r2SCAN gives SrZrO3 (space group Imma) a net magnetic moment μ of 0.0 Bohr magnetons per atom. r2SCAN predicts that Li4C3 (space group C2/m) has a net magnetic moment μ of 0.0 Bohr magnetons per atom.